Calculated properties

[DFT (r2SCAN)] CdHgSSe in P3m1 (remark: doubtful: the gap is so narrow that the bands may be inverted): hole conductivity effective mass (directional harmonic mean) = 0.088 m0
[rVV10] triclinic AgBSe2 in P-1: hole conductivity effective mass (directional harmonic mean) = 0.388 m0, polycrystalline shear modulus in the Voigt-Reuss-Hill approximation = 9.04 GPa, E_VRH = 23.44 GPa, ν_H = 0.297
[DFT (r2SCAN)] tetragonal silver zinc aluminum selenide AgZn2AlSe4 in I-42m: hole conductivity effective mass (directional harmonic mean) = 0.400 m0
[DFT (LDA)] Cu2In2SiGeSe8 in C2 (remark: doubtful): hole conductivity effective mass (directional harmonic mean) = 0.527 m0
[DFT (r2SCAN)] monoclinic barium molybdenum oxide Ba3MoO6 in C2/m: hole conductivity effective mass (directional harmonic mean) = 1.863 m0
[r²SCAN+D3(BJ)] monoclinic GaAl4P4Sb in C2: hole conductivity effective mass (directional harmonic mean) = 0.382 m0
[DFT-PBEsol] monoclinic calcium tin oxide CaSn4O9 in C2: hole conductivity effective mass (directional harmonic mean) = 3.948 m0
[GAM] AgInSe2O8 in C2/m (remark: doubtful): hole conductivity effective mass (directional harmonic mean) = 4.055 m0